compound, case, functional, remark, result
bare Si0.5Ge0.5(100) in the p(2×2) buckled-dimer reconstruction, "C atom (in C4H10Al; bonded to 3 H and C; one of 2 alike) of reacted AlEt3 (split into C4H10Al (on Ge) and C2H5 (on Si)), at a coverage of 0.82/nm²", HSE06 ΔSCF on r2SCAN+rVV10 geometries, not checked against measurements; one random arrangement of the alloy; other products may be lower, C 1s binding energy shift relative to C bonded to 3 H and C in gas-phase AlEt3 -0.93 eV
one Cr atom on free-standing pristine monolayer 1T-HfSe2, -, HSE06+rVV10 on r2SCAN+rVV10 geometries, the same calculation in r2SCAN+rVV10 missed its lab check, "adsorption energy at the most stable site, relative to the isolated atom (positive = bound) 2.04 eV"
bare Ru(0001), "reaction Hf(MeCp)2Me(OMe) → C14H19HfO* + H* (by C-H scission; Hf(MeCp)2Me(OMe) = methoxo(methyl)bis(methylcyclopentadienyl)hafnium) at a full inhibitor layer of bis(dimethylamino)dimethylsilane (bound by SiMe2(NMe2)2 → SiC6H17N2* + ½ H2; 1.9 per nm²), 1.57 nm² cell", r2SCAN+rVV10, "the inhibitors move aside, over an unknown barrier", Bader net atomic charge of the reacting C at the saddle point -0.14 e; Bader net atomic charge of the reacting H at the saddle point -0.05 e
"Al on an interfacial Ti site (coherent interface, C54 TiSi2(001) / O-terminated α-quartz SiO2(0001))", "one solute in every 0.59 nm², 1:1 surface cells coincident, 0.1° twist, SiO2 lattice strained by -2.9% and -3.4%, axes ordered from a (shortest) to c (longest)", r²SCAN, "not checked against measurements; an idealized interface, with no sites tried inside the SiO2; the solute relaxes over 1 Å off that site", "segregation energy at the most stable site, relative to a substitutional site in bulk TiSi2 (negative = favorable segregation) -2.79 eV"